{"compound": "beta-Ga2O3", "space_group": "C2/m", "system": "interstitial N, charge 0, spin 1/2, about C1 symmetry, nucleus: Ga with 3 O at 1.82 to 1.84 Å and 1 N at 1.89 Å, 1.89 Å from the atom with the most spin", "method": "r2SCAN on HSE06 geometries", "⁶⁹Ga nuclear quadrupole coupling eQV_zz/h [MHz]": -21.1, "site spin magnetisation (Voronoi-cell integration) [electrons]": 0.005}
{"compound": "GaN (gallium nitride)", "system": "Si atom occupying a N lattice site, charge 0, spin 1/2, about C1 symmetry, nucleus: Ga with 3 N at 1.93 to 1.96 Å and 1 Si at 2.23 Å, 2.23 Å from the atom with the most spin", "method": "HSE06", "⁶⁹Ga nuclear quadrupole coupling eQV_zz/h [MHz]": 11.9, "asymmetry of the EFG tensor": 0.75, "site spin magnetisation (Voronoi-cell integration) [electrons]": 0.038, "s contribution to the site's PAW-sphere spin magnetisation [electrons]": 0.002, "local p-channel spin population (PAW-sphere projection) [electrons]": 0.018, "integrated d spin density inside the atomic PAW sphere [electrons]": 0.008}
{"compound": "InGaZnO₄ (IGZO)", "space_group": "P2/m", "system": "Al atom occupying a Ga lattice site complexed with a Zn vacancy, Ga and Zn ordered in rows, charge -1, spin 1/2, about C1 symmetry, nucleus: Ga with 4 O at 1.83 to 1.89 Å, 2.39 Å from the atom with the most spin", "method": "PBEsol on HSE06 geometries", "remark": "this charge is never the stable one", "⁶⁹Ga nuclear quadrupole coupling eQV_zz/h [MHz]": -17.7, "site spin magnetisation (Voronoi-cell integration) [electrons]": -0.004}